Calculations on the surface reaction HCHO_ads → CH₂_ads + O_ads on Rh(111) with 3.0 × 10¹⁴ cm⁻² of preadsorbed PF₃ (1.01 nm² cell) with harmonic transition-state theory on optB88-vdW//rev-vdW-DF2 (remark: the same calculation in rev-vdW-DF2 missed its lab check on clean surfaces' barriers) yield a log10(k_f/s⁻¹) at 200 °C of 2.5, a log10(k_f/s⁻¹) at 300 °C of 4.4, a log10(k_f/s⁻¹) at 400 °C of 5.8 and a log10 of the reverse reaction rate per site in s⁻¹ at unit coverages and 300 °C of 2.3. Calculations on substitutional Pb on the Si site at the 90° Shockley partial dislocation in Si (silicon) [Fd3̄m] (Burgers vector 1/6⟨112⟩, line along ⟨110⟩, glide plane (111), core structure: glide set, with the single-period reconstruction, one defect per 15.4 Å of line) with DFT-r2SCAN (remark: this method missed its lab check) yield a binding energy to the dislocation (positive = attractive) at a Fermi level 0.08 eV above the VBM of 0.60 eV and a binding energy to the dislocation (positive = attractive) at a Fermi level 0.59 eV above the VBM of 0.60 eV. Calculations on an In atom (neighbours O at 2.14, 2.14, 2.15, 2.20, 2.29 and 2.31 Å; nearest metal Zn at 2.98 Å; 2.65 Å from the defect) at interstitial H (charge +1; as a hydroxyl; nearest metals Zn at 2.4 Å, In at 2.5 Å, In at 2.6 Å, In at 2.7 Å and Zn at 2.8 Å) in amorphous In-Zn oxide (In:Zn = 2:1) with HSE06 on r2SCAN geometries (remark: such values missed their lab check, which had only other elements; a learned potential made the glass) yield a C_Q (e²qQ/h) of ¹¹⁵In of -179 MHz and a quadrupole asymmetry parameter η of 0.63. Calculations on an ordered monolayer of the phosphonic acid C12H24F3O3P (R-PO(OH)2 → RPO3H* + H*, R = 12,12,12-trifluorododecyl, H* on a surface anion) on pristine (101̄0) face of GaN (2.43 molecules per nm², 2 per cell) with BEEF-vdW on rev-vdW-DF2 geometries (remark: not checked against measurements; protons moved, so the layer isn't quite the equation's product) yield an energy change per molecule on reaction of the gas with the uncoated surface (negative if energy is released) of -5.64 eV. With ωB97M-V//ωB97X-D3(BJ), we obtain for gaseous Ni(acac)I (acac: acetylacetonate) (remark: the singlet is spin-contaminated, so the true gap may be twice this) a singlet–triplet gap (E_S − E_T) of 40.9 kJ/mol. With r2SCAN+rVV10, we obtain for a C atom (in C4F5; bonded to F and 2 C, and to O of the surface) of reacted hexafluorobutadiene (split into F (on Ga) and C4F5 (on Ga and O)) on bare β-Ga2O3(010) (coverage 0.73 per nm²) (remark: the surface is metastable, as it has a lower form; other products may be lower) a C-F bond distance of 1.37 Å, a shortest C–C bond length of 1.57 Å, a maximum C–C bond length of 1.59 Å, a C(adsorbate)-O(surface) bond distance of 1.37 Å and a z coordinate relative to the highest non-hydrogen atom of the slab without adsorbate of 1.5 Å. With DFT-r2SCAN, we obtain for a Zn atom (bonded to 5 O; to 4 O without the defect; 2.61 Å from the defect) at interstitial H (charge -1; as a hydroxyl; nearest metals In at 2.5 Å, Zn at 2.6 Å, In at 2.7 Å, In at 2.7 Å and Zn at 2.8 Å) in In-Ga-Zn oxide (amorphous, 1:2:1 metal atomic ratio) (remark: not checked against measurements; a learned potential made the glass; it may ionize in a larger cell; metals trap two of the electrons, and in HSE06 such forms are almost never as stable as charge +1; includes a lasting rearrangement of the glass; without the cell's charged background, about 0.2 eV higher per unit of positive charge; with the core hole its sign may differ) an initial-state Zn 1s core-level shift (CLS) from the mean Zn binding energy in the defect-free film of -0.26 eV and a change in the atom's initial-state Zn 1s binding energy on introducing the defect of -0.13 eV. With r2SCAN molecular dynamics, we obtain for the recoil ejection of Br from the surface of Br/Al(110) at a coverage of 1.1 atoms/nm² (kick along the outward normal to the Br atom, which has 1 Br-Al bond to the surface and is outermost, 0.90 nm² cell at 0 K, one trajectory after a recoil of 3.392 eV, the departing fragment being the kicked atoms with any ligands that hung on them, less any that have broken away) a maximum decelerating force on the outgoing fragment of 1.97 eV/Å and a vertical rise of the escaping fragment at the force maximum of 1.76 Å. Calculations on the B–Be complex (BN–BeB) in h-boron nitride [P6₃/mmc] (at the measured lattice, charge 0, spin 1/2, about Cs symmetry, nucleus: Be with 3 N at 1.59 to 1.92 Å, part of the defect, 2.15 Å from the atom with the most spin) with r2SCAN on HSE06 geometries (remark: the sign means little, as η is near 1) yield a ⁹Be nuclear quadrupolar coupling constant C_Q of -1.81 MHz. Calculations on outward diffusion of H at the ferromagnetic Ni(100) surface (1.8 H atoms/nm², from its most stable site 2.15 to 4.3 Å deep to that up to 2.15 Å deep, no tunneling) with rev-vdW-DF2 + harmonic transition-state theory (remark: this method missed its lab check) yield a log₁₀(k/s⁻¹) at 200 °C of 7.6, a log₁₀(k/s⁻¹) at 300 °C of 8.5 and a log₁₀(k/s⁻¹) at 400 °C of 9.2. Calculations on an N vacancy with added 2 H near the interface of pseudomorphic Al0.25Ga0.75N on GaN(0001) (1.0 Å into the Al0.25Ga0.75N from interface 1, the Ga face, (0001), of GaN against Al0.25Ga0.75N) with DFT-HSE06 (remark: one site in one model) yield a spin-only total magnetic moment of the supercell, charge state +2 of 1 Bohr magnetons and a Hirshfeld spin population of the most spin-polarized atom, Ga, charge state +2 of 0.24 Bohr magnetons. With TASK on r2SCAN geometries, we obtain for heavily tellurium-doped β-Ga₂O₃ (C2/m) with dopants occupying 4.17% of the gallium sites (1.6×10²¹ atoms/cm³) (periodic array of neutral dopants, site beside 6 O, at the undoped r2SCAN lattice, site symmetry m, no spin-orbit coupling) (remark: not checked against measurements; another form is close in energy, and other methods may prefer it) a calculated center of gravity of the minority-spin in-gap impurity band relative to the valence-band maximum of 1.46 eV, a calculated lower edge of the spin-down (minority) in-gap impurity band relative to E_V of 1.24 eV, a calculated minority-spin in-gap impurity band maximum above the valence band edge of 1.54 eV, a band filling of the minority-spin impurity states in the gap of 100 %, a projection of the spin-down (minority) in-gap impurity band onto the Te atom of 26 % and a degree of localisation of the minority-spin in-gap impurity band on the atoms neighbouring Te of 62 %. With HSE06 ΔSCF, we obtain for an N atom (bonded to 3 Ga at 1.81 to 1.89 Å; 2.7 Å from the defect's centre; 1.2 Å into the GaN from the interface at the N face (000-1) of GaN) at an N vacancy (charge +3; 3.3 Å into the GaN from the interface at the N face (000-1) of GaN) in a stack of Si₃N₄ on polar-face GaN (remark: atoms' shifts narrowly missed their lab check; one small model of the interface) a N 1s binding energy shift referenced to the average in the interior of defect-free GaN of 0.75 eV. With r2SCAN on r2SCAN+rVV10 geometries, we obtain for a C atom (in a molecule with no bond to the surface; bonded to 3 H and C; one of 2 alike) of intact adsorbed Ru(EtCp)2 on a-HfO₂ functionalized with OH at 6.7 groups/nm² (coverage 0.84 per nm²) (remark: one small patch, and a learned potential made the glass) a ground-state QTAIM charge of C of 0.04 e, a C Bader charge (core-hole state, incl. hole charge) of -1.10 e, a Bader electron gain ΔN of the adsorbate in response to core ionization (overestimates the transferred charge) of 0.06 and an initial-state C 1s CLS range over like atoms (max − min) of 0.11 eV. Calculations on the reaction Ru(EtCp)2* + O* → Ru(EtCp)* + cyclo[C(CH2CH3)(O)CHCHCHCH]* on Ru(10-15) precovered with 5.9 O per nm² (1.69 nm² cell) with harmonic transition-state theory on rev-vdW-DF2 (remark: this method missed its lab check on clean surfaces' barriers; the layer rearranges into a higher form than its reference, and a lower one may exist; an adsorbate's ring lies on the surface, and has nearly left its metal; an adsorbed state may be short-lived; the search may have missed a lower arrangement of the layer; only an estimate, as no saddle converged; may be too fast, as any rise to the separated fragments isn't counted) yield a log₁₀(k_1/s⁻¹), forward step, per site with θ = 1 for each adsorbed reactant, T = 200 °C of -9.7, a log₁₀(k_1/s⁻¹), forward step, per site with θ = 1 for each adsorbed reactant, T = 300 °C of -5.5 and a log₁₀(k_1/s⁻¹), forward step, per site with θ = 1 for each adsorbed reactant, T = 400 °C of -2.6. With HSE06 on r2SCAN+rVV10 geometries, we obtain for a perovskite (BaZrO₃)_8 cell with La occupying 1 and Na occupying 1 of the Ba positions (lowest arrangement found, stress-free, space group P-4m2) (remark: not checked against measurements) a calculated energy gap of 4.97 eV.